Calculated properties

decomposition of surface-bound OCCH₂CC(O)O to surface-bound CCH₂CC(O)O and oxygen adatom on Ir(100) / rev-vdW-DF2 / O–C distance in the transition state, breaking bond 1.89 Å / magnitude of the TS imaginary frequency with the slab atoms held fixed 434 1/cm / net QTAIM charge on the adsorbate in the transition state -1.44 e / change in forward activation energy on including zero-point energy -0.06 eV